When a (100) slab of LiBaBi in No. 129 (14.9 Å film) is calculated with LDA (remark: doubtful: it includes the strain energy of another functional's geometry), the surface energy is 0.7 J/m².
We ran GGA-PBEsol on La2Cu6P3 in P-62m and found that its elastic constant C33 is 214.6 GPa, its elastic constant C44 is 62.57 GPa, its Poisson's ratio (Hill average) is 0.286, its longitudinal speed of sound in a polycrystal is 5.270 km/s, its transverse speed of sound in a polycrystal is 2.884 km/s and its elastic Debye temperature is 381.0 K.
We ran OFR2 on Fe on the Cu site (6-fold site) in Co$_{3}$Cu$_{3}$S$_{8}$ in No. 166 (1 in 6) and found that its density of states within about 0.4 eV of the Fermi level is 0.549 states/eV per atom, its spin polarisation near the Fermi level is -10.66 %, its net spin moment of the cell is 1.776 μB and its largest spin moment on one atom is 1.372 μB.
When Ti$_{7}$Ni$_{3}$ in No. 186 is calculated with SevenNet-l3i5 (machine-learned potential), the shear modulus (Hill average) is 18.35 GPa, the Young's modulus (Hill average) is 52.43 GPa, the elastic constant C11 is 155.0 GPa, the elastic constant C12 is 118.5 GPa, the elastic constant C13 is 106.3 GPa and the elastic constant C33 is 136.4 GPa.
When a (100) slab of Rh$_{2}$AsBi in No. 14 (7.6 Å film) is calculated with r²SCAN, the mean distance to the nearest neighbour is 2.487 Å, the distance between the film's outermost nuclei is 5.921 Å and the shortest distance between two atoms is 2.363 Å.
We ran r²SCAN on the (100) surface of Nb2Se in C2/m (20.8 Å film) and found that its mean distance to the nearest neighbour is 2.675 Å, its distance between the film's outermost nuclei is 18.97 Å and its shortest distance between two atoms is 2.626 Å.
When a (110) slab of Pd$_{2}$AgSb in No. 225 (11.4 Å film) is calculated with GGA-PBEsol, the density of states within about 0.2 eV of the Fermi level is 0.531 states/eV per atom.
We ran GAM on Mg$_{4}$ZnCdO$_{6}$ in No. 5 and found that its formation energy is -1.8 eV per atom.
When ordered PtS$_{0.75}$Se$_{1.25}$ in No. 8 is calculated with optB88-vdW (remark: doubtful: it includes the strain energy of another functional's geometry), the formation energy is -0.4 eV per atom.
When a (100) slab of Ti$_{3}$Sn$_{2}$N$_{5}$ in No. 12 (20.0 Å film) is calculated with r²SCAN (remark: doubtful: it includes the strain energy of another functional's geometry), the surface energy is -1.7 J/m².
We ran SevenNet-0 (machine-learned potential) on a neutral Cd-on-Sr antisite defect in Sr$_{2}$CdO$_{3}$ in No. 71 (30-atom cell, from the pure elements) and found that its formation energy is 3.5 eV.
We ran LDA on Cd$_{2}$Zn$_{2}$Hg$_{2}$S$_{3}$Se$_{3}$ in No. 8 (remark: doubtful: the gap is so narrow that the bands may be inverted) and found that its hole mass (harmonic mean over directions) is 0.079 m_e.
When Ag$_{2}$AlTeSe$_{4}$ in No. 1 is calculated with HSE, the density of states within about 0.4 eV of the Fermi level is 0.283 states/eV per atom.
When a (010) slab of CuGaSTe in No. 9 (8.0 Å film) is calculated with HSE, the electron affinity is 3.4 eV.
We ran r²SCAN on MgPd3P in P21/m and found that its lattice constant a is 5.833 Å, its lattice constant b is 3.943 Å, its lattice constant c is 6.913 Å, its density is 7.954 g/cm³, its mean distance to the nearest neighbour is 2.364 Å and its β of the conventional cell is 100.4 °.
We ran GGA-PBEsol on a (11$\bar{2}$0) slab of Ru$_{2}$CoNi in No. 166 (7.8 Å film) and found that its surface energy is 3.0 J/m².
We ran HISS on the neutral Hf vacancy in HfSiC$_{2}$ in No. 115 (32-atom cell) and found that its calculated widest gap near the Fermi level is 1.585 eV and its calculated gap between filled and empty levels is 1.585 eV.
We ran SevenNet-l3i5 (machine-learned potential) on S on the O site (4-fold site) in KNaGdTaO$_{5}$ in No. 129 (1 in 20) and found that its substitution energy is 3.0 eV.
We ran r²SCAN on a (010) slab of brookite (titanium dioxide) (13.8 Å film) and found that its mean distance to the nearest neighbour is 1.874 Å, its distance between the film's outermost nuclei is 13.41 Å and its shortest distance between two atoms is 1.793 Å.
We ran GGA-PBEsol on Cu substituting for Pd in Hf2PdAg3 in P4mm (1 in 4) (remark: doubtful) and found that its net spin moment of the cell is 0.705 μB.
We ran HSE on Ga on the Pt site in L12 Pt$_{3}$In (1 in 24) and found that its substitution energy is -1.3 eV.
We ran mBEEF on NiPdPt$_{2}$Sn$_{2}$ in No. 6 and found that its density of states within about 0.4 eV of the Fermi level is 0.370 states/eV per atom.
We ran GGA-PBEsol on the neutral Na vacancy (site 1 of 2) in Na$_{2}$PbMnCl$_{6}$ in No. 146 (30-atom cell) and found that its net spin moment of the cell is 14 μB and its largest spin moment on one atom is 4.402 μB.
When a (010) slab of La$_{2}$YScO$_{6}$ in No. 14 (11.8 Å film) is calculated with GGA-PBEsol, the electron affinity is 2.0 eV.
When trimanganese tetraoxide (Mn$_{3}$O$_{4}$) in No. 88 is calculated with LDA+U, the largest spin moment on one atom is 4.502 μB. In the lab, Mn3O4 (hausmannite, I41/amd) shows an ordered moment of 3.17 μB (for Mn, 29 K, octahedral B' site).
When Hf$_{2}$BiSb$_{5}$ in No. 8 is calculated with PET-OMat-S (machine-learned potential), the bulk modulus is 72 GPa.
We ran LDA+U on niobium dioxide (NbO$_{2}$) in No. 62 and found that its calculated band gap is 0.0 eV. Experimentally, NbO2 (I41/a) has a band gap of 0.88 eV.
We ran PET-OMat-S (machine-learned potential) on hafnium monoxide (HfO) in No. 189 and found that its volume is 12 Å³ per atom.
We ran mBEEF on VMo$_{4}$ in No. 166 and found that its density of states within about 0.2 eV of the Fermi level is 0.520 states/eV per atom.
When the (110) surface of Pb3Se2Te in P2/m (7.6 Å film) is calculated with HSE, the calculated band gap is 1.2 eV.
When ScPoBr in Pmmn is calculated with LDA (remark: doubtful: the gap is so narrow that the bands may be crossed or inverted), the calculated smallest direct gap is 0.227 eV.
When a (110) slab of ThIrBi in No. 216 (4.8 Å film) is calculated with r²SCAN, the surface energy is 1.0 J/m².